Simulation summary

[r2SCAN ΔSCF on r2SCAN+rVV10 geometries] monoclinic HfO2 with a fluorinated (001) face carrying bridging fluorine at an areal density of 7.6 nm⁻², Mo atom (in F5Mo; bonded to 5 F, and to O of the surface) of reacted MoF6 (split into F5Mo (on Hf and O) and F (on Hf)), surface coverage 0.95 nm⁻² (remark: its lab check passed, but had no case like this; one of several forms of this termination; the surface is metastable, as it has a lower form; its calibration, in a metal, may not carry over; other products may be lower; less sure, as electrons probably drifted into a level that the hole pulls down; functionals disagree widely; less sure for a transition metal in a compound): Mo 3d5/2 BE (vs. E_vac of the adsorbate-free surface, one-point calibration to experiment) = 240.99 eV
[r2SCAN+rVV10] a free-standing (011) film of 8 cation layers cut from polar orthorhombic (Pca21) ZrO2, polar axis c, at -1.5% biaxial strain, bare (remark: this method missed its lab check; it may have no barrier to the lower form; only metastable): percent change in the distance between cation planes 7 and 8 with respect to the bulk (counting from the positively polarized surface) = -15.0 %